Sc$_4$GaGeC$_2$ (11$\bar{2}$0) [P$\bar{6}$m2, no. 187], d$_{slab}$ = 6.5 Å / BEEF-vdW (remark: doubtful: it includes the strain energy of another functional's geometry) / surface energy σ: 1.38 J m⁻²
Ga$_2$AlNAs$_2$ [P3m1, no. 156] / MACE-MPA-0 (machine-learned potential) / B$_0$: 72 GPa
Rh$_2$Pt$_7$ (10$\bar{1}$0) [P$\bar{3}$1m, no. 162], d$_{slab}$ = 16.5 Å / r2SCAN meta-GGA / mean NN distance: 2.688 Å / slab thickness between the outermost nuclei: 14.98 Å / shortest interatomic distance: 2.574 Å
Bi$_2$Se$_2$Te (100) [Immm, no. 71], d$_{slab}$ = 12.7 Å / TASK / E$_{vac}$ − E$_{CBM}$: 3.80 eV
Bi3InSb2Te9 [Cm] / SevenNet-0+D3(BJ) (machine-learned potential) / B$_0$: 41 GPa
ZnBiInS$_4$ [Imma, no. 74], neutral V$_\text{In}$ center, 28-site supercell, all Δμ = 0 relative to the elemental phases / DFT (PBEsol) / E$_{form}$: 3.93 eV
In4Al3P6As [P1], neutral In vacancy (site 1 of 4), 28-atom cell / r2SCAN meta-GGA / calculated largest spacing between adjacent energy levels near the Fermi level: 0.375 eV / calculated E$_{LUMO}$ − E$_{HOMO}$: 0.000 eV
Pd2Te2SeS [P3m1], sheet, 1 layer / r2SCAN meta-GGA (remark: doubtful: it includes the strain energy of another functional's geometry) / enthalpy of formation: -0.24 eV per atom
La$_3$GaAl$_4$O$_{12}$ [Cm, no. 8] / r2SCAN meta-GGA (remark: doubtful: the cell and its end members may not have kept one structure) / excess enthalpy over a mechanical mixture of P21/m LaAlO$_3$ and P21/m GaAlO$_3$: 42.32 meV/atom
Ag$_2$CdSiS$_3$Se (010) [Cm, no. 8], d$_{slab}$ = 15.7 Å / r2SCAN meta-GGA / surface energy σ: 0.42 J m⁻²
LaYMg$_4$Cd$_2$ [P4/mmm, no. 123] / r2SCAN meta-GGA / ρ: 4.750 g/cm^3 / mean NN distance: 3.135 Å / cell length a: 5.131 Å / c-axis lattice parameter: 7.301 Å / mean bond length at the Cd site for 8-fold coordination: 3.149 Å / mean bond length at the Mg site for 8-fold coordination: 3.149 Å
PdV$_2$Te$_6$ [C2/m, no. 12], free-standing 2D crystal, number of layers: 1 / rVV10 / work function Φ: 4.90 eV
Hg$_2$SnSiAs$_4$ [I$\bar{4}$, no. 82], Al$_\text{Hg}$ center (site 2 of 2), 1/8 substitution / r2SCAN meta-GGA / cell length a: 5.993 Å / c-axis lattice parameter: 11.64 Å / average distance from the dopant site to its 4 nearest neighbors: 2.544 Å / volumetric strain based on volume per atom: -0.507 %
Ga$_2$BP$_3$ [Cm, no. 8], In$_\text{B}$ center, 1/6 substitution / GW (G0W0 from r2SCAN) / calculated largest spacing between adjacent energy levels near the Fermi level: 1.701 eV / calculated E$_{LUMO}$ − E$_{HOMO}$: 1.701 eV
BaMg$_2$P$_2$ [I4/mmm, no. 139], neutral V$_\text{Mg}$ center, 45 atoms/cell / r2SCAN meta-GGA / average outward breathing displacement of the defect's nearest neighbours: 0.127 Å / largest host-atom relaxation distance: 0.205 Å
Ti$_2$GaC MAX phase (10$\bar{1}$0), d$_{slab}$ = 7.9 Å / HSE06 hybrid DFT / work function Φ: 3.88 eV
TiNbSi (10$\bar{1}$0) [P$\bar{6}$2m, no. 189], d$_{slab}$ = 5.9 Å / HSE06 hybrid DFT / density of electronic states g(E) within roughly 0.2 eV on either side of the Fermi level: 0.833 states/eV per atom
Mo$_2$CoNiSi$_2$ [R3m, no. 160] / PET-OMat-S (machine-learned potential) / B$_0$: 178 GPa
Cu$_4$Te$_2$S [P2$_1$/m, no. 11], neutral V$_\text{Cu}$ center (site 2 of 3), 28-site supercell, all Δμ = 0 relative to the elemental phases / r2SCAN+SOC (remark: doubtful: it includes the strain energy of another functional's geometry) / E$_{form}$: 0.46 eV
SrRh$_2$SiGe (110) [P4/nmm, no. 129], d$_{slab}$ = 8.5 Å / r2SCAN-L (remark: doubtful: it includes the strain energy of another functional's geometry) / surface energy σ: 1.02 J m⁻²
HfZrB$_4$ [P6/mmm, no. 191], Ti$_\text{Zr}$ center, 1/4 substitution / r2SCAN meta-GGA / cell length a: 3.134 Å / c-axis lattice parameter: 6.972 Å / average distance from the dopant site to its 12 nearest neighbors: 2.502 Å / volumetric strain based on volume per atom: -1.923 %
Pt$_2$In$_3$ [P$\bar{3}$m1, no. 164] / r2SCAN+D3(BJ) / density of electronic states g(E) within roughly 0.4 eV on either side of the Fermi level: 0.231 states/eV per atom
BCuPd3Sr [P6/mmm, #191], V_Pd× center, 36-atom simulation cell / DFT-LDA / density of electronic states g(E) within roughly 0.4 eV on either side of the Fermi level: 0.313 states/eV per atom
Ga7P4As2Sb [R3m], Si substituting for Ga (site 3 of 7), 1 in 21 / HSE06 hybrid DFT (remark: doubtful) / substitutional energy: 1.90 eV